(0001)-oriented β-Si3N4 with 6.0 NH2 and 6.0 NH surface species per nm², band of the rock of NH2 bonded to Si (mixed with the antisymmetric Si-N stretch of NH bonded to two Si; 2 modes per cell) at the reacting site before the step N-H* + SiH3(NiPr2) → N-SiH3* + HNiPr2, 1.5 nm² cell | r2SCAN+rVV10 (remark: such values missed their lab check in r2SCAN+rVV10; less sure, as it couples to atoms that were held) | harmonic wavenumber (intensity-weighted mean) 887 cm-1 | harmonic wavenumber with D in place of H 717 cm-1
α-cristobalite SiO2(101) with 4.9 single silanols per nm², band of the bend of OH bonded to Si (mixed with the Si-O stretch of OH bonded to Si; motion of the slab's own bonds; the higher in wavenumber of 2 such; 4 modes per cell) at the reacting site before the step O-SiMe3* + BCl3 → O-BCl2* + SiMe3Cl (earlier: SiMe3(NMe2) binds at O-H and loses NMe2 as HNMe2), 1.6 nm² cell | rev-vdW-DF2 (remark: such values missed their lab check in r2SCAN+rVV10) | harmonic wavenumber (intensity-weighted mean) 974 cm-1